Computed values

Compound, Space group, Method, Remark, Highest phonon wavenumber at q = 0 (without LO–TO splitting) [cm⁻¹]
tetragonal Ac2CdO4, I4/mmm, DFT (PBEsol), without LO-TO splitting, 654
tetragonal In2BP3, I-4m2, DFT (PBEsol), without LO-TO splitting, 604